DFT results

Calculations on Ba-doped Sr2TiO4 (Ruddlesden-Popper phase, 4 Sr replaced per 4 formula units) (lowest arrangement found, stress-free, space group P4/nmm, the ideal Ruddlesden-Popper cell's axes a ≤ b) with PBEsol on r2SCAN+rVV10 geometries (remark: not checked against measurements) yield a mean Z*_aa(Ba) of 2.73 e, a mean Born effective charge Z*_bb of Ba of 2.73 e, a mean barium Born dynamical charge along c of 2.77 e, a mean Z*_aa(Sr) of 2.36 e, a mean Born effective charge Z*_bb of Sr of 2.36 e and a mean strontium Born dynamical charge along c of 2.79 e. Calculations on rock-salt MgO with 2 Ba for Mg in 16 formula units (one quasi-random cell, stress-free, space group Fmm2, pseudocubic axes a ≤ b ≤ c) with PBEsol on r2SCAN+rVV10 geometries (remark: not checked against measurements; the rock-salt cell is partly reconstructed) yield a mean Z*_aa(Ba) of 2.55 e, a mean Born effective charge Z*_bb of Ba of 2.62 e, a mean barium Born dynamical charge along c of 2.62 e, a mean Z*_aa(Mg) of 2.03 e, a mean Born effective charge Z*_bb of Mg of 2.01 e and a mean magnesium Born dynamical charge along c of 2.01 e. With PBEsol on r2SCAN+rVV10 geometries, we obtain for SrTiO3 (perovskite, 4 f.u. cell, 1 Ba in place of Sr) ((001) film clamped to the lattice of LaNiO3, space group Cmm2, pseudocubic axes a ≤ b) (remark: not checked against measurements; for one orientation of the dopants) a mean Z*_aa(Ba) of 2.73 e, a mean Born effective charge Z*_bb of Ba of 2.76 e, a mean barium Born dynamical charge along c of 2.85 e, a mean Z*_aa(Sr) of 2.54 e, a mean Born effective charge Z*_bb of Sr of 2.53 e and a mean strontium Born dynamical charge along c of 2.67 e. With PBEsol on r2SCAN+rVV10 geometries, we obtain for perovskite BaTiO3 with 1 Ba vacancy and 1 O vacancy in 8 formula units (lowest arrangement found, stress-free, space group Cm, pseudocubic axes a ≤ b ≤ c) (remark: not checked against measurements) a mean Z*_aa(Ba) of 2.66 e, a mean Born effective charge Z*_bb of Ba of 2.66 e, a mean barium Born dynamical charge along c of 2.94 e, a mean Z*_aa(Ti) of 6.49 e, a mean Born effective charge Z*_bb of Ti of 6.49 e and a mean titanium Born dynamical charge along c of 5.06 e. Calculations on perovskite-structured BaTiO3 ((110) thin film at a biaxial misfit strain of +2%, Cm symmetry, a ≤ b in pseudocubic notation) with PBEsol on r2SCAN+rVV10 geometries (remark: not checked against measurements) yield a mean Z*_aa(Ba) of 2.78 e, a mean Born effective charge Z*_bb of Ba of 2.78 e, a mean barium Born dynamical charge along c of 2.82 e, a mean Z*_aa(Ti) of 5.93 e, a mean Born effective charge Z*_bb of Ti of 5.93 e and a mean titanium Born dynamical charge along c of 5.52 e. Calculations on SrTiO3 (perovskite, 4 f.u. cell, 1 Ba in place of Sr) ((001) film at -3% biaxial strain, space group Cmm2, pseudocubic axes a ≤ b) with PBEsol on r2SCAN+rVV10 geometries (remark: not checked against measurements; for one orientation of the dopants) yield a mean Z*_aa(Ba) of 2.73 e, a mean Born effective charge Z*_bb of Ba of 2.76 e, a mean barium Born dynamical charge along c of 2.85 e, a mean Z*_aa(Sr) of 2.55 e, a mean Born effective charge Z*_bb of Sr of 2.53 e and a mean strontium Born dynamical charge along c of 2.67 e. Calculations on Sc/Ta-substituted BaTiO3 in the perovskite structure (1 Ti-site Sc and 1 Ti-site Ta per 8 f.u.) (most stable configuration found, fully relaxed, monoclinic Cm, pseudocubic a ≤ b ≤ c) with PBEsol on r2SCAN+rVV10 geometries (remark: not checked against measurements) yield a mean Z*_aa(Ba) of 2.77 e, a mean Born effective charge Z*_bb of Ba of 2.77 e, a mean barium Born dynamical charge along c of 2.83 e, a mean Z*_aa(Ti) of 6.16 e, a mean Born effective charge Z*_bb of Ti of 6.16 e and a mean titanium Born dynamical charge along c of 5.64 e. With PBEsol on r2SCAN+rVV10 geometries, we obtain for SrTiO3 (perovskite, 4 f.u. cell, 3 Ba in place of Sr) (lowest arrangement found, (110) film at -2% biaxial strain, space group Pmm2, pseudocubic axes a ≤ b) (remark: not checked against measurements; for one orientation of the dopants) a mean Z*_aa(Ba) of 2.81 e, a mean Born effective charge Z*_bb of Ba of 2.81 e, a mean barium Born dynamical charge along c of 2.76 e, a mean Z*_aa(Sr) of 2.61 e, a mean Born effective charge Z*_bb of Sr of 2.61 e and a mean strontium Born dynamical charge along c of 2.59 e. Calculations on TiO2:Ba,Ta (rutile, 1 Ba_Ti + 2 Ta_Ti in 8 f.u.) (most stable ordering identified (Cm), optimized at zero stress, undistorted rutile axes labeled so that a ≤ b) with PBEsol on r2SCAN+rVV10 geometries (remark: not checked against measurements; the rutile cell is probably only metastable; the rutile cell is partly reconstructed) yield a mean Z*_aa(Ba) of 2.71 e, a mean Born effective charge Z*_bb of Ba of 2.71 e, a mean barium Born dynamical charge along c of 3.21 e, a mean Z*_aa(O) of -2.42 e, a mean Born effective charge Z*_bb of O of -2.42 e and a mean oxygen Born dynamical charge along c of -3.01 e.